DFT results

Within GGA-PBE, trigonal ordered W0.5Mo0.5C (P-3m1) is found to have a near-Fermi-level density of states (DOS, window half-width ≈ 0.2 eV) of 0.344 states/eV per atom and an average band velocity magnitude at EF of 3.786 10⁵ m/s.
Within rev-vdW-DF2, WMoSeTe3 (Pm) is found to have an atomic volume of 24.3 A^3/atom.
Within GGA-PBE, the (11-20) surface of TaSiC2 (R3m) (6.4 Å film) is found to have an ionization potential (IP) of 4.24 eV.
A two-dimensional crystal of monoclinic MoReS4 (Pm) (3 layers) was studied in PBE+D3(BJ), where its work function φ equals 4.44 eV.
A sheet of Zr2Te2P was studied in GGA-PBE, where its near-Fermi-level density of states (DOS, window half-width ≈ 0.4 eV) equals 0.376 states/eV per atom.
trigonal MoSiC2 (P3m1) was studied in r²SCAN, where its near-Fermi-level density of states (DOS, window half-width ≈ 0.4 eV) equals 0.385 states/eV per atom.
Within GGA-PBEsol, the point defect As_Se (next to 3 W) in hexagonal TaWSe4 (P-6m2) (under +0.5% of biaxial strain in the (0001) plane, 6.25% As) (remark: doubtful) is found to have a near-Fermi-level density of states (DOS, window half-width ≈ 0.4 eV) of 0.477 states/eV per atom.
Within PET-OMat-S+D3(BJ) (machine-learned potential), orthorhombic ScIn2N3 (Cmc21) is found to have a GH of 47.79 GPa, a Young's modulus (Voigt–Reuss–Hill average) of 127.8 GPa, a Poisson's ratio (Voigt–Reuss–Hill average) of 0.337, a longitudinal sound velocity vl (polycrystalline) of 5.808 km/s, a polycrystalline transverse sound velocity of 2.884 km/s and a Debye temperature (elastic) of 388.6 K.